Simulation summary

| Compound | Symmetry | System | Method | Remark | Result |
|---|---|---|---|---|---|
| amorphous ternary oxide containing gallium and zinc in a mole ratio of 2 to 1 | - | O atom (bonded to 3 Ga at 1.87 to 2.09 Å), quenched, defect-free, sample ID 6 | HSE06 on r2SCAN geometries | such values missed their lab check; a learned potential made the glass | nuclear quadrupole coupling constant C_Q of ¹⁷O 5.25 MHz |
| wurtzite GaN | P63mc | Fe on Ga's site next to interstitial N, charge -1, spin 3/2, about Cs symmetry, nucleus: Fe with 5 N at 1.91 to 2.10 Å, part of the defect and with the most spin | PBEsol on HSE06 geometries | - | site spin magnetisation (Voronoi-cell integration) 2.659 electrons |